Computed values

- β-trisilicon tetranitride, point defect S_N, N site type: 3 × Si at mean 1.74 Å, spin polarization 1 μB at q = -2 and 0 μB at q = -3, metastable minimum used for q = -2: DD-r2SCAN (remark: it has rearranged away from the named sites; one charge is never the lowest (negative U); a lower electronic state was found; such barriers missed their lab check, and real ones can be far lower) classical capture barrier from the configuration-coordinate curves (electron capture at charge -2) 0.16 eV, Marcus capture barrier (electron capture at charge -2) 0.11 eV, Marcus capture barrier (hole capture at charge -3) 2.19 eV
- amorphous In-Ga-Zn-O (In:Ga:Zn = 2:1:3), Zn atom (bonded to 5 O; 2.52 Å from the defect) at interstitial H (charge -1; as a hydroxyl; nearest metals Zn at 2.5 Å, Zn at 2.5 Å, Zn at 2.6 Å, In at 2.7 Å and In at 2.7 Å): r²SCAN (remark: not checked against measurements; a learned potential made the glass; metals trap two of the electrons, and in HSE06 such forms are almost never as stable as charge +1; includes a lasting rearrangement of the glass; without the cell's charged background, about 0.2 eV higher per unit of positive charge; with the core hole its sign may differ) initial-state Zn 1s binding-energy shift (relative to its element's mean in the defect-free film) -0.52 eV, initial-state Zn 1s binding-energy shift (relative to the same atom without the defect) -0.20 eV
- Al₃Pt₂ [P3̄m1], point defect V_Pt: PBEsol (remark: the same calculation in r2SCAN missed its lab check on diffusion in compounds) effective formation energy (stoichiometric crystal at 300 °C) 1.52 eV
- the aqueous cleavage of the Si-O bond of Si(OH)F2-OSiH3 (a cluster model of SiO2) by H2SO4, 3 further explicit waters, etchant at 1 mol/L, its parts already together, associative path: PBE0-D3(BJ)/SMD//B3LYP-D4 (remark: this method missed its lab check) Gibbs energy barrier at 25 °C (largest rise from the reactants or any minimum reached first) 73.1 kJ/mol, log10 of the Eyring rate per bond in s⁻¹ (25 °C, 1 mol/L of preassociated etchant) 0.0
- Cu₂O(100) model of the Cu native oxide, with 5.6 bridging OH sites per nm², reaction Mo(C6H6)2 → C12H11Mo* + H* (by C-H scission), 1.43 nm² surface unit cell, gas-phase pressure of 10 Pa: transition-state theory on HSE06-D3(BJ)//r2SCAN+rVV10 (remark: r2SCAN+rVV10 missed its lab check on sticking probabilities; a by-product's leaving isn't counted; a lower path may exist; a structure isn't fully relaxed; the product can fall back, so it assumes a further step that takes 1 s) log10 of the net rate per site in s⁻¹, ignoring competing reactions (150 °C) -10.6, log10 of the net rate per site in s⁻¹, ignoring competing reactions (250 °C) -8.5, log10 of the net rate per site in s⁻¹, ignoring competing reactions (350 °C) -7.0, log10 of the net rate per site in s⁻¹, ignoring competing reactions (450 °C) -6.0
- layered hexagonal Al₀.₇₅Sc₀.₂₅N (layers constrained to be planar) doped with 6.25% Mg on the cation sublattice and charge-compensated by 2.08% vacancies on the N sublattice, 0 GPa, Al₃₃Sc₁₂Mg₃N₄₇ quasirandom supercell, single configuration: r2SCAN+rVV10 (remark: not checked against measurements) lattice constant a 3.416 Å, lattice constant c 4.255 Å
- clean Ru(0001) surface, hexafluoroacetylacetone (enol) adsorbed, 1.01 nm² supercell: r2SCAN+rVV10 molecular adsorption energy (negative if bound) -2.82 eV
- amorphous WO₃ slab model of tungsten native oxide with 4.1 OH/nm² relative to an amorphous SiO₂ slab with 4.1 OH/nm², initial uptake of (benzene)(1,3-cyclohexadiene)ruthenium with no inhibitor, at 10 Pa precursor: transition-state theory on HSE06-D3(BJ)//r2SCAN+rVV10 (no better than guessing on published processes) (remark: r2SCAN+rVV10 missed its lab check on sticking probabilities; first steps on ideal surfaces, not a film's selectivity; one patch of a glass that a learned potential made; the limits are for a further step that takes 1 s or no time; the slab has a lower form; this approach missed its lab check on selectivity; uptake on SiO2 may be too low; uptake on oxidised W may be too low) lower limit of log10 of the uptake rate on oxidised W over that on SiO2 (150 °C) -4.6, lower limit of log10 of the uptake rate on oxidised W over that on SiO2 (250 °C) -6.4, lower limit of log10 of the uptake rate on oxidised W over that on SiO2 (350 °C) -7.6, upper limit of log10 of the uptake rate on oxidised W over that on SiO2 (150 °C) 4.7, upper limit of log10 of the uptake rate on oxidised W over that on SiO2 (250 °C) 7.5, upper limit of log10 of the uptake rate on oxidised W over that on SiO2 (350 °C) 9.3